Simulation summary

With r2SCAN meta-GGA, we obtain for Ru2GeSn in P4/mmm a V/N of 15.1 Å3/atom.
Calculations on kesterite ZnCu₂GeS₄ with HSE06 hybrid DFT yield a V/N of 18.9 Å3/atom.